Formula & Symmetry & Method & Result \\
\hline
Pd7Pt5 & Cm & r2SCAN & mean Bader basin volume (Pd) 14.3 Å³; mean Bader basin volume (Pt) 16.1 Å³ \\
Zr3Co4As4 & Pm & r2SCAN & mean Bader basin volume (Zr) 13.8 Å³; mean Bader basin volume (Co) 13.1 Å³; mean Bader basin volume (As) 20.7 Å³ \\
RhIn6Ge2 & P-62m & r2SCAN & mean Bader basin volume (Rh) 21.0 Å³; mean Bader basin volume (In) 21.5 Å³; mean Bader basin volume (Ge) 24.2 Å³ \\
CaTiF6 & R-3 & r2SCAN & mean Bader basin volume (Ca) 12.0 Å³; mean Bader basin volume (Ti) 6.5 Å³; mean Bader basin volume (F) 16.9 Å³ \\
Ti6PtGa5 & Immm & r2SCAN & mean Bader basin volume (Ti) 11.5 Å³; mean Bader basin volume (Pt) 23.9 Å³; mean Bader basin volume (Ga) 18.6 Å³ \\
K4BaV6O18 & R3c & r2SCAN & mean Bader basin volume (K) 20.4 Å³; mean Bader basin volume (Ba) 23.4 Å³; mean Bader basin volume (V) 7.7 Å³; mean Bader basin volume (O) 18.1 Å³ \\
Y6Al2Sb & Immm & r2SCAN & mean Bader basin volume (Y) 23.2 Å³; mean Bader basin volume (Al) 34.5 Å³; mean Bader basin volume (Sb) 45.8 Å³ \\
LaY2ScAs4 & P2/m & r2SCAN+rVV10 & mean Bader basin volume (La) 21.2 Å³; mean Bader basin volume (Y) 15.7 Å³; mean Bader basin volume (Sc) 12.2 Å³; mean Bader basin volume (As) 33.3 Å³ \\
K2GeTe3 & P-1 & r2SCAN+rVV10 & mean Bader basin volume (K) 23.3 Å³; mean Bader basin volume (Ge) 20.9 Å³; mean Bader basin volume (Te) 52.1 Å³ \\
LaMg11Ni & C2/m & r2SCAN & mean Bader basin volume (La) 29.3 Å³; mean Bader basin volume (Mg) 14.9 Å³; mean Bader basin volume (Ni) 68.9 Å³ \\
KSn3Br7 & C2/m & r2SCAN+rVV10 & mean Bader basin volume (K) 24.5 Å³; mean Bader basin volume (Sn) 23.4 Å³; mean Bader basin volume (Br) 36.8 Å³ \\
B2 InTe & - & r2SCAN+rVV10 & mean Bader basin volume (In) 22.8 Å³; mean Bader basin volume (Te) 33.4 Å³ \\
YCu4In8 & I4/mmm & r2SCAN & mean Bader basin volume (Y) 18.2 Å³; mean Bader basin volume (Cu) 15.6 Å³; mean Bader basin volume (In) 22.2 Å³ \\
TiCo4Zn3 & I4/mmm & r2SCAN & mean Bader basin volume (Ti) 9.4 Å³; mean Bader basin volume (Co) 13.0 Å³; mean Bader basin volume (Zn) 11.8 Å³ \\
In3Se4 & C2/m & r2SCAN+rVV10 & mean Bader basin volume (In) 18.2 Å³; mean Bader basin volume (Se) 31.6 Å³ \\
C17H16Br2N2O2Zn & P-1 & r2SCAN+rVV10 & mean Bader basin volume (N) 12.0 Å³; mean Bader basin volume (H) 6.5 Å³; mean Bader basin volume (Zn) 10.9 Å³; mean Bader basin volume (C) 9.2 Å³; mean Bader basin volume (O) 15.0 Å³; mean Bader basin volume (Br) 36.8 Å³ \\